DFT results

| Formula | Symmetry | Method | Calculated bandgap energy [eV] |
|---|---|---|---|
| BiCsO$_{2}$ | C2/c | HSE | 3.4 |
| BaO$_{4}$H$_{2}$ | Pccn | HSE | 5.5 |
| NbCa$_{3}$LiN$_{4}$ | C2/c | HSE | 2.0 |
| LiPSe3 | C2/m | r²SCAN | 1.4 |